DFT results

Compound	Space group	Case	Theory	Remark	Result
cubic Ca2Rh6B	Fm-3m	Va_Rh^{×}, 36-atom cell	HSE06	-	average DOS within approximately ±0.4 eV of the Fermi level 0.541 states/eV per atom
CoNi4	I4/m	-	TM	-	average DOS within approximately ±0.2 eV of the Fermi level 1.269 states/eV per atom; spin polarisation near the Fermi level -74.18 %; maximum local spin moment 1.766 μ_B
In6AlAs2Sb5	Cm	neutral In-on-Sb antisite (site 1 of 5), 42-atom cell	r²SCAN	doubtful: the moment doesn't fit the electron count, so bands are partly filled on this k-mesh	total magnetic moment per cell 0.666 μ_B; maximum local spin moment 0.084 μ_B
tetragonal La4AgZn3	P4/mmm	Sc_La (next to 4 Ag, 6 La and 4 Zn), 1 in 16	LDA	doubtful: it includes the strain energy of another functional's geometry	substitution energy -0.03 eV
trigonal Sc3Au2CuZn3	P31m	H_i^{×}, 27-atom cell	BLYP	-	average DOS within approximately ±0.4 eV of the Fermi level 0.652 states/eV per atom
Co4InSe8	F-43m	neutral Se vacancy (4-fold site), 26-atom cell, from the pure elements	PET-OMat-S (machine-learned potential)	-	formation enthalpy 1.60 eV
RuRh3	I4/mmm	(100) surface, 3.8 Å film	HSE06	-	theoretical Eg 0.00 eV
HfNAt	-	O_N in a sheet, 1 in 8	LDA	doubtful: it includes the strain energy of another functional's geometry	substitution energy -1.78 eV
ZrAuGa	F-43m	-	r2SCAN+D3(BJ)-ATM	-	conduction-band effective mass 0.45 m_0
orthorhombic RhIn5	Pmma	Ag_In (site 1 of 4), 1 in 20	r2SCAN+SOC	-	average DOS within approximately ±0.4 eV of the Fermi level 0.364 states/eV per atom
hexagonal La2CrAl3	P63/mmc	(10-10) facet, 4.9 Å film	r²SCAN	-	average nearest-neighbour interatomic distance 2.888 Å; vertical distance between the film's topmost and bottommost nuclei 3.682 Å; shortest interatomic distance d_min 2.664 Å
α-Li2O	-	Sb_Li, 1 in 16	GGA-PBEsol	-	substitution energy 5.59 eV
tetragonal ZrAgSi2	P4/nmm	-	r²SCAN	-	cell parameter a 3.788 Å; lattice parameter c 9.481 Å; calculated density 6.232 g/cc; average nearest-neighbour interatomic distance 2.704 Å; average distance from Si to its 8 nearest neighbors 2.743 Å
PtAu15	P-6m2	neutral Au vacancy (site 5 of 5), 32-atom cell, Pt-rich	PET-OMat-S (machine-learned potential)	-	formation enthalpy 0.40 eV
monoclinic CaY2ZrP4	P2/m	Va_Y^{×} (site 2 of 2), 32-atom cell, from the pure elements	r2SCAN+D3(BJ)	-	formation enthalpy 8.00 eV
tetragonal HgI2	I41/amd	two-dimensional structure, 1 layer	r2SCAN+D3(BJ)	-	ionization potential 6.69 eV